DFT results

## wz-CoO(0001) with 5.7 bridging OH nm⁻², as a model of the native oxide on cobalt, reaction [C4H9S]* + MoCl5 → Cl* + [C4H9S]MoCl4 at a full inhibitor layer of butanethiol (bound by BuSH + OH* → C4H9S* + H2O; 5.7 per nm²), simulation cell cross-section 1.40 nm²
optB88-vdW//r2SCAN+rVV10 results
remark: not checked against measurements; other bonds change too; the separated products may be too high; this method nearly closes the oxide's gap
reaction energy (from the separated reactants to the separated products): -0.02 eV

## model native oxide of Cu: Cu2O(100), bridging OH coverage 5.6 per nm², bis(ethylcyclopentadienyl)ruthenium adsorbed on a full inhibitor layer of bis(dimethylamino)dimethylsilane (bound by SiMe2(NMe2)2 + H* → SiC4H12N* + C2H7N; 1.4 per nm²), less one molecule per cell,, simulation cell cross-section 1.43 nm²
transition-state theory on HSE06-D3(BJ)//r2SCAN+rVV10 results
remark: not checked against measurements; with estimated vibrations
Arrhenius activation energy of molecular desorption (250 °C): 1.32 eV
log10 of the rate constant of molecular desorption in s⁻¹ (150 °C): 2.5
log10 of the rate constant of molecular desorption in s⁻¹ (250 °C): 5.5
log10 of the rate constant of molecular desorption in s⁻¹ (350 °C): 7.5

## CH3N(C)CH2 adsorbed on the Mo(110) surface
RPBE//rev-vdW-DF2 results
remark: the same calculation in rev-vdW-DF2 missed its lab check
formation energy (against CH4(g), NH3(g) and H2(g)): 3.81 eV

## dissociative ionization of gaseous Si(CF3)Cl2 to SiCl2⁺ + CF3 + 2e⁻ by electron impact
PBE0-D3(BJ)//ωB97X-D3(BJ) results
remark: not checked against measurements
thermochemical threshold energy at 0 K: 11.20 eV

## amorphous HfO2 with 6.7 OH/nm², reaction Hf(NMe2)4 → HfC8H24N4(H)* (in which the surface's O-H bond parts, with what it took from the surface in brackets; Hf(NMe2)4 = tetrakis(dimethylamido)hafnium) at a full inhibitor layer of hexanethiol (bound by HexSH + OH* → C6H13S* + H2O; 4.2 per nm²), less one molecule per cell,, A = 1.19 nm², P = 10 Pa
transition-state theory on r2SCAN+rVV10 results
remark: not checked against measurements; from a constrained structure, not a true saddle; one patch of a glass that a learned potential made; the product can fall back, so it assumes a further step that takes 1 s; the reference layer relaxed to a lower form; the top may be a constrained point on the way into the layer; with estimated vibrations
log10 of the net rate per site in s⁻¹, ignoring competing reactions (150 °C): -9.7
log10 of the net rate per site in s⁻¹, ignoring competing reactions (250 °C): -11.8
log10 of the net rate per site in s⁻¹, ignoring competing reactions (350 °C): -13.3

## H_i defect in amorphous In-Zn oxide, cation ratio In:Zn = 1:2, structure 2, 156 atoms per cell
HSE06 (relaxed in HSE06) results
remark: a learned potential made the glass; not checked against measurements; the RPA puts such levels lower in energy; corrected for the glass's own relaxation
transition level below conduction band (+1/-1, between each charge's most stable site, counting only the hydride at -1): -1.18 eV
transition level below conduction band (+1/-1, between each charge's most stable site): -0.78 eV

## amorphous-phase InGaZnO4, O atom (bonded to 3 In and 1 Zn; 3.17 Å from the defect) at an O vacancy (charge 0; the missing O was bonded to 1 In and 2 Ga; nearest metals Ga at 1.9 Å, In at 2.2 Å, Ga at 3.0 Å, In at 3.0 Å and Zn at 3.5 Å)
DFT (r2SCAN) results
remark: such values missed their lab check; a learned potential made the glass; includes a lasting rearrangement of the glass
quadrupole coupling C_Q of ¹⁷O: -2.20 MHz
field-gradient asymmetry η: 0.15

## Si substituting for Mo in free-standing monolayer 2H-MoTe2
rev-vdW-DF2 results
remark: its spin or shape changed in this method; such values missed their lab check
transition level above valence band (+2/+1): -0.53 eV
transition level below conduction band (+2/+1): 1.63 eV
transition level relative to the vacuum level (+2/+1): -5.61 eV
transition level above valence band (+1/0): -0.06 eV
transition level below conduction band (+1/0): 1.17 eV
transition level relative to the vacuum level (+1/0): -5.14 eV

## methylated amorphous SiO2 with 2.8 × 10¹⁴ Si-CH3/cm² and 1.4 × 10¹⁴ OH/cm² (SiOCH model), reaction C-H* + RuO4 → C-(RuO4·H)* at a full inhibitor layer of butyltrihydroxysilane (bound by Si(nBu)(OH)3 → SiC4H11O3* + H*; 2.8 per nm²), simulation cell cross-section 1.45 nm²
r2SCAN+rVV10 results
remark: not checked against measurements; an unconfirmed saddle; one patch of a glass that a learned potential made; the slab may have a lower form
transition-state energy (relative to the separated reactants): 1.03 eV
activation barrier (from the adsorbed state): 1.55 eV
shift of the transition-state energy by the inhibitor (inhibited less uninhibited surface, each at its best site): 0.25 eV

## SiH2I2 adspecies on the Si termination of tetragonal MoSi2(112)
detailed balance with unit sticking on r2SCAN+rVV10//rev-vdW-DF2 results
remark: the same calculation in rev-vdW-DF2 missed its lab check on binding energies
log10 of the desorption rate constant in s⁻¹ (200 °C): 10.5
log10 of the desorption rate constant in s⁻¹ (300 °C): 11.5
log10 of the desorption rate constant in s⁻¹ (400 °C): 12.2

## gas-phase reaction GaMe2Ph → GaMe2 + Ph
ωB97M-V//PBE0-D3(BJ) results
remark: not checked against measurements
bond dissociation enthalpy at 298 K: 365.8 kJ/mol
Gibbs energy of reaction at 298 K and 1 bar: 313 kJ/mol
Gibbs energy of reaction at 500 K and 1 bar: 275 kJ/mol
Gibbs energy of reaction at 700 K and 1 bar: 237 kJ/mol

## the reaction Ru(acac)3* → Ru(CH3C(O)CHC(CH2)O)(acac)2* + H* on Ru(10-11), acac: acetylacetonate
harmonic transition-state theory on RPBE//rev-vdW-DF2 results
remark: the barrier may be far too high, as the path may not begin at the reactant's lowest pose
log10 of the reaction probability per collision from the gas (300 °C): -5.8

## the gas-phase reaction HCl + SiH(OSiH3)3 → H2 + SiCl(OSiH3)3, second reactant: a molecular model of a hydride; surface modeled: silica
ωB97M-V//ωB97X-D3(BJ) results
remark: not checked against measurements
activation enthalpy at 298 K (from separated reactants, singlet path): 129.8 kJ/mol

## reaction Ir(cod)Cp(g) + 13/2 N2H4(g) → Ir(s) + 13 HCN(g) + 15 H2(g), cod: 1,5-cyclooctadiene
RPBE//rev-vdW-DF2 results
remark: this method missed its lab check, putting depositions too far uphill
electronic reaction energy: 12.34 eV
reaction free energy with each gas at 1 bar (200 °C): -5.81 eV
reaction free energy with each gas at 1 bar (300 °C): -8.73 eV
reaction free energy with each gas at 1 bar (400 °C): -11.70 eV

## gas-phase dissociation SiMeI → SiMe + I
B2GP-PLYP-D3(BJ)//ωB97X-D3(BJ) results
remark: not checked against measurements
bond dissociation energy at 0 K: 3.07 eV

## B2 YIn (Pm-3m), r2SCAN structure
r2SCAN + SOC results
product ρλ of resistivity and mean free path (constant mean free path): 22.6 ×10⁻¹⁶ Ω m²